DFT results

compound & space group & theory & result \\
\hline
Cs$_{2}$Rb$_{2}$CdP$_{2}$ & R$\bar{3}$m & r²SCAN+rVV10 & electron mass m* in the basal (ab) plane 0.31 m_e; electron effective mass along c 0.32 m_e \\
Rb$_{2}$SnCl$_{2}$F$_{2}$ & I4/mmm & r²SCAN+rVV10 & energy spacing of the two uppermost valence bands 2.85 eV \\
Ta$_{2}$RhAu & P4/mmm & r2SCAN & reflectance at a wavelength of 450 nm 52 %; reflectance at a wavelength of 550 nm 61 %; reflectance at a wavelength of 633 nm 60 %; reflectance at a wavelength of 650 nm 60 % \\
TiNiRhSn & I$\bar{4}$m2 & r2SCAN & unscreened plasma frequency 1.48 eV; rms Fermi velocity ⟨v_F²⟩^(1/2) 2.65 ×10⁵ m/s; interconnect figure of merit ρλ 65.7 ×10⁻¹⁶ Ω m²; smallest intraband plasma frequency 1.10 eV; maximum plasma frequency 2.03 eV; ρλ along the most favorable axis 39.7 ×10⁻¹⁶ Ω m² \\
Sc3Ru3Ge2Si & P-62m & r2SCAN & interband ε$_{2}$ at 3 eV 21; interband ε$_{2}$ at 5 eV 9.4 \\
Ba2PtSnO6 & R-3m & r2SCAN & mean Bader charge on barium atoms 1.62 e; mean Bader charge on platinum atoms 1.57 e; mean Bader charge on tin atoms 2.52 e; mean Bader charge on oxygen atoms -1.22 e \\
SrRhF$_{5}$ & P2$_{1}$/c & r2SCAN & formation energy -2.9 eV per atom \\
Mn$_{9}$Fe$_{4}$O$_{24}$ & Cm & r²SCAN+U & hole effective mass along [010] 1.6 m_e; hole effective mass along c 2.6 m_e \\
Tb$_{5}$Au$_{2}$Bi & I4/mcm & r2SCAN & avg. Bader vol. (Tb) 21.1 Å^3; avg. Bader vol. (Au) 33.8 Å^3; avg. Bader vol. (Bi) 42.8 Å^3 \\
SrPaCl$_{6}$ & R$\bar{3}$ & r²SCAN+rVV10 & K$_{0}$ 18 GPa \\
Ba$_{4}$Pd$_{3}$ThO$_{12}$ & R$\bar{3}$m & r2SCAN & hole effective mass m$_{h}$* in the (001) plane 5.5 m_e; hole effective mass along c 3.3 m_e \\
TlGeI3 & Pnma & r²SCAN+rVV10 & Pugh ratio (K/G) 2.07; compressional wave velocity 2.43 km s⁻¹; transverse sound velocity 1.32 km s⁻¹; Debye sound velocity v$_{D}$ 1.47 km s⁻¹; Debye temp. 133 K; glass limit of κ$_{lat}$ 0.26 W/(m·K) \\
C$_{13}$H$_{10}$BrNO$_{2}$ & P$\bar{1}$ & r²SCAN+rVV10 & single-crystal elastic constant C11 17.4 GPa; single-crystal elastic constant C12 7.7 GPa; single-crystal elastic constant C13 9.9 GPa; single-crystal elastic constant C22 30.2 GPa; single-crystal elastic constant C23 8.8 GPa; single-crystal elastic constant C33 15.2 GPa \\
La$_{3}$RhPd$_{2}$InSn$_{2}$ & Amm2 & r2SCAN & absorption cross section per unit volume of a small sphere in water from 400 to 700 nm 15 μm²/μm³; absorption cross section per unit volume of a small sphere in water from 700 to 1350 nm 5.1 μm²/μm³ \\
NiAl$_{2}$S$_{4}$ & Imma & r2SCAN & slope of E$_{g}$ versus pressure -27.9 meV/GPa; calculated hydrostatic deformation potential of the gap (dE_g/dlnV) 2.55 eV; calculated direct-gap volume deformation potential a$_{V}$ 2.55 eV; d ln M/d ln V 0.28; bulk modulus (K) 91.5 GPa \\
C$_{4}$H$_{6}$CoN$_{14}$ & P$\bar{1}$ & HSE06 & calculated band gap 3.6 eV \\
chromium ditelluride (CrTe$_{2}$) & C2/m & HSE06 & calculated band gap 0.0 eV \\
YNiGa$_{3}$Ge & I4mm & r2SCAN & avg. Bader vol. (Y) 15.3 Å^3; avg. Bader vol. (Ni) 14.9 Å^3; avg. Bader vol. (Ga) 17.2 Å^3; avg. Bader vol. (Ge) 22.3 Å^3 \\
BiTeCl & P63mc & r²SCAN+rVV10 & mean Bader charge on bismuth atoms 1.07 e; mean Bader charge on tellurium atoms -0.39 e; mean Bader charge on chlorine atoms -0.68 e \\
Y$_{2}$MnCo & R3m & r²SCAN+rVV10 & calculated band gap 0.0 eV \\
Sc3NiSi3 & C2/m & r2SCAN & single-crystal elastic constant C11 220 GPa; single-crystal elastic constant C12 75.2 GPa; single-crystal elastic constant C13 63.5 GPa; single-crystal elastic constant C22 210 GPa; single-crystal elastic constant C23 71.7 GPa; single-crystal elastic constant C33 219 GPa \\
NaSm2US6 & R3 & r²SCAN+rVV10 shifted to the HSE06 gap & refractive index at 589 nm (E ⊥ c) 2.44; refractive index for 589 nm light polarised parallel to the c-axis 2.42 \\
Rh$_{3}$Ge$_{2}$ & P$\bar{3}$m1 & r2SCAN & absorption cross section per unit volume of a small sphere in water from 400 to 700 nm 14 μm²/μm³; absorption cross section per unit volume of a small sphere in water from 700 to 1350 nm 6.6 μm²/μm³ \\
KLiTe & P4/nmm & r2SCAN & non-SOC r2SCAN band gap 3.18 eV \\